Within HSE06, substitutional manganese in diamond cubic silicon (charge -1, spin 2, about Cs symmetry, nucleus: Si with 4 Si at 2.33 to 2.36 Å, 3.89 Å from the atom with the most spin, mean of 2 alike) (remark: may be spin-contaminated; the isotropic part lacks core polarization) is found to have an isotropic ²⁹Si hyperfine coupling a of -5.32 MHz and an axial ²⁹Si hyperfine coupling b (A∥ = a + 2b) of -0.54 MHz. Within DD-PBE0 on HSE06 geometries, P on Si's site next to interstitial H in 4H-SiC (P63mc) (4H polytype, charge +1, spin 1/2, on the hexagonal site of Si, about C3v symmetry, nucleus: Si with 4 C at 1.86 to 1.93 Å, 2.65 Å from the atom with the most spin, mean of 3 alike) (remark: this charge is never the stable one; the isotropic part lacks core polarization) is found to have an isotropic ²⁹Si hyperfine coupling a of -42.8 MHz and an axial ²⁹Si hyperfine coupling b (A∥ = a + 2b) of -1.14 MHz.